compound	case	functional	remark	result
amorphous In-Zn oxide (In:Zn = 1:5)	Zn atom (bonded to 4 O at 1.90 to 2.20 Å), defect-free, quenched sample 5	r²SCAN	such values missed their lab check; a learned potential made the glass; the sign means little, as η is near 1	nuclear quadrupole coupling constant C_Q of ⁶⁷Zn -24.7 MHz; EFG tensor asymmetry 0.98
amorphous In-Zn oxide (In:Zn = 1:2)	Zn atom (bonded to 3 O; to 4 O without the defect; 1.70 Å from the defect) at an O vacancy (charge 0; the missing O was bonded to 4 Zn; nearest metals Zn at 1.4 Å, Zn at 1.6 Å, Zn at 1.7 Å, Zn at 2.3 Å and Zn at 3.1 Å)	LAK on r2SCAN geometries	such values missed their lab check; a learned potential made the glass	nuclear quadrupole coupling constant C_Q of ⁶⁷Zn 36.8 MHz
amorphous indium zinc oxide with an atomic In:Zn ratio of 1:3	Zn atom (bonded to 4 O at 1.97 to 2.02 Å), no defects, quench #7	HSE06 on r2SCAN geometries	such values missed their lab check; a learned potential made the glass; the sign means little, as η is near 1	nuclear quadrupole coupling constant C_Q of ⁶⁷Zn -12.2 MHz
amorphous gallium zinc oxide with an atomic Ga:Zn ratio of 1:2	Zn atom (bonded to 3 O; to 4 O without the defect; 2.22 Å from the defect) at an O vacancy (charge 0; the missing O was bonded to 4 Zn; nearest metals Zn at 1.5 Å, Zn at 1.6 Å, Zn at 1.9 Å, Zn at 2.2 Å and Zn at 3.1 Å)	HSE06 on r2SCAN geometries	such values missed their lab check; a learned potential made the glass	nuclear quadrupole coupling constant C_Q of ⁶⁷Zn 37.6 MHz
amorphous Ga-Zn oxide (Ga:Zn = 1:1)	Zn atom (bonded to 4 O at 1.90 to 2.29 Å), defect-free, quenched sample 3	r²SCAN	such values missed their lab check; a learned potential made the glass	nuclear quadrupole coupling constant C_Q of ⁶⁷Zn 34.3 MHz; EFG tensor asymmetry 0.37
a-InGaZnO (In:Ga:Zn = 1:1:4)	Zn atom (bonded to 4 O at 1.92 to 2.08 Å), no defects, quench #5	r²SCAN	such values missed their lab check; a learned potential made the glass	nuclear quadrupole coupling constant C_Q of ⁶⁷Zn 27.5 MHz; EFG tensor asymmetry 0.57
amorphous In-Zn oxide (In:Zn = 2:1)	Zn atom (bonded to 4 O; 3.82 Å from the defect) at an O vacancy holding one H (charge +1; as H on metal; the missing O was bonded to 1 In and 2 Zn; nearest metals Zn at 1.9 Å, In at 1.9 Å, Zn at 2.4 Å, In at 3.4 Å and In at 3.5 Å)	HSE06 on r2SCAN geometries	such values missed their lab check; a learned potential made the glass	nuclear quadrupole coupling constant C_Q of ⁶⁷Zn -23.6 MHz
a-InGaZnO (In:Ga:Zn = 1:3:6)	Zn atom (bonded to 4 O; to 5 O without the defect; 3.65 Å from the defect) at interstitial H (charge -1; as a hydroxyl; nearest metals Zn at 2.5 Å, Zn at 2.6 Å, In at 2.7 Å, In at 2.8 Å and In at 3.1 Å)	r²SCAN	such values missed their lab check; a learned potential made the glass; metals trap two of the electrons, and in HSE06 such forms are almost never as stable as charge +1	nuclear quadrupole coupling constant C_Q of ⁶⁷Zn 25.6 MHz; EFG tensor asymmetry 0.39
a-InGaZnO (In:Ga:Zn = 2:3:1)	Zn atom (bonded to 4 O; 2.28 Å from the defect) at interstitial H (charge -1; as a hydroxyl; nearest metals Zn at 2.3 Å, Zn at 2.4 Å, Ga at 2.5 Å, Ga at 2.6 Å and Zn at 2.7 Å)	LAK on r2SCAN geometries	such values missed their lab check; a learned potential made the glass; metals trap two of the electrons, and in HSE06 such forms are almost never as stable as charge +1	nuclear quadrupole coupling constant C_Q of ⁶⁷Zn -14.8 MHz
amorphous indium zinc oxide with an atomic In:Zn ratio of 1:1	Zn atom (bonded to 4 O at 1.97 to 1.99 Å), no defects, quench #7	r²SCAN	such values missed their lab check; a learned potential made the glass	nuclear quadrupole coupling constant C_Q of ⁶⁷Zn -15.5 MHz; EFG tensor asymmetry 0.77
a-InGaZnO (In:Ga:Zn = 5:1:6)	Zn atom (bonded to 5 O; 3.08 Å from the defect) at interstitial H (charge +1; as a hydroxyl; nearest metals Zn at 2.4 Å, In at 2.5 Å, In at 2.6 Å, In at 2.7 Å and In at 3.0 Å)	r²SCAN	such values missed their lab check; a learned potential made the glass; the structure isn't a minimum in HSE06	nuclear quadrupole coupling constant C_Q of ⁶⁷Zn -15.3 MHz; EFG tensor asymmetry 0.83
amorphous InGaZnO4 cooled from the melt at 270 K/ps	Zn atom (neighbours O at 1.90, 2.00 and 2.04 Å; H at 1.66 Å; nearest metal Ga at 2.80 Å; 1.66 Å from the defect) at an O vacancy with one H 3.5 Å away (charge -1; as H on metal; the missing O was bonded to 1 In and 3 Zn; the metals nearest to the vacant site are In at 1.6 Å, In at 1.8 Å, Zn at 2.0 Å, Zn at 3.6 Å and In at 3.9 Å)	LAK on r2SCAN geometries	such values missed their lab check; a learned potential made the glass; metals trap two of the electrons, and in HSE06 such forms are almost never as stable as charge +1; includes a lasting rearrangement of the glass	nuclear quadrupole coupling constant C_Q of ⁶⁷Zn -21.5 MHz; EFG tensor asymmetry 0.42
a-InGaZnO (In:Ga:Zn = 2:1:2)	Zn atom (bonded to 4 O at 1.91 to 2.05 Å), no defects, quench #7	r²SCAN	such values missed their lab check; a learned potential made the glass	nuclear quadrupole coupling constant C_Q of ⁶⁷Zn -20.5 MHz; EFG tensor asymmetry 0.40
a-InGaZnO (In:Ga:Zn = 4:1:1)	Zn atom (bonded to 5 O at 1.99 to 2.23 Å), no defects, quench #5	HSE06 on r2SCAN geometries	such values missed their lab check; a learned potential made the glass; the sign means little, as η is near 1	nuclear quadrupole coupling constant C_Q of ⁶⁷Zn 8.9 MHz
amorphous Ga-Zn oxide (Ga:Zn = 2:1)	Zn atom (bonded to 4 O; 3.57 Å from the defect) at an O vacancy (charge 0; the missing O was bonded to 2 Ga and 1 Zn; nearest metals Ga at 1.4 Å, Ga at 1.5 Å, Zn at 2.1 Å, Zn at 3.1 Å and Ga at 3.1 Å)	LAK on r2SCAN geometries	such values missed their lab check; a learned potential made the glass	nuclear quadrupole coupling constant C_Q of ⁶⁷Zn -22.9 MHz
amorphous gallium zinc oxide with an atomic Ga:Zn ratio of 1:5	Zn atom (bonded to 4 O at 1.99 to 2.05 Å), no defects, quench #7	HSE06 on r2SCAN geometries	such values missed their lab check; a learned potential made the glass	nuclear quadrupole coupling constant C_Q of ⁶⁷Zn 30.1 MHz
a-InGaZnO (In:Ga:Zn = 1:3:2)	Zn atom (bonded to 5 O; 3.82 Å from the defect) at an O vacancy holding one H (charge -1; as H on metal; the missing O was bonded to 2 Ga and 1 Zn; nearest metals Ga at 1.5 Å, Ga at 1.6 Å, Zn at 2.0 Å, Ga at 3.5 Å and Zn at 3.5 Å)	HSE06 on r2SCAN geometries	such values missed their lab check; a learned potential made the glass; metals trap two of the electrons, and in HSE06 such forms are almost never as stable as charge +1	nuclear quadrupole coupling constant C_Q of ⁶⁷Zn -20.1 MHz
a-InGaZnO (In:Ga:Zn = 2:1:3)	Zn atom (bonded to 4 O at 1.93 to 1.99 Å), no defects, quench #5	HSE06 on r2SCAN geometries	such values missed their lab check; a learned potential made the glass	nuclear quadrupole coupling constant C_Q of ⁶⁷Zn -8.4 MHz
a-InGaZnO (In:Ga:Zn = 10:1:1)	Zn atom (bonded to 5 O; 3.07 Å from the defect) at interstitial H (charge +1; as a hydroxyl; nearest metals In at 2.7 Å, In at 2.7 Å, In at 2.9 Å, Zn at 3.1 Å and In at 3.1 Å)	HSE06 on r2SCAN geometries	such values missed their lab check; a learned potential made the glass	nuclear quadrupole coupling constant C_Q of ⁶⁷Zn -29.8 MHz
amorphous gallium zinc oxide with an atomic Ga:Zn ratio of 5:1	Zn atom (bonded to 5 O; to 4 O without the defect; 2.58 Å from the defect) at an O vacancy holding two H (charge +2; as one H on metal and a hydroxyl; the missing O was bonded to 3 Ga; nearest metals Ga at 1.8 Å, Ga at 1.8 Å, Ga at 2.5 Å, Ga at 3.3 Å and Ga at 3.4 Å)	HSE06 on r2SCAN geometries	such values missed their lab check; a learned potential made the glass	nuclear quadrupole coupling constant C_Q of ⁶⁷Zn -29.1 MHz
amorphous In-Ga-Zn oxide (In:Ga:Zn = 1:4:1)	Zn atom (bonded to 4 O; 3.61 Å from the defect) at interstitial H (charge +1; as a hydroxyl; nearest metals Ga at 2.3 Å, In at 2.8 Å, Ga at 3.0 Å, Zn at 3.1 Å and Ga at 3.2 Å)	HSE06 on r2SCAN geometries	such values missed their lab check; a learned potential made the glass; includes a lasting rearrangement of the glass; the sign means little, as η is near 1	nuclear quadrupole coupling constant C_Q of ⁶⁷Zn -15.1 MHz
a-InGaZnO (In:Ga:Zn = 1:1:2)	Zn atom (bonded to 4 O at 1.89 to 2.14 Å), no defects, quench #8	r²SCAN	such values missed their lab check; a learned potential made the glass	nuclear quadrupole coupling constant C_Q of ⁶⁷Zn 27.3 MHz; EFG tensor asymmetry 0.44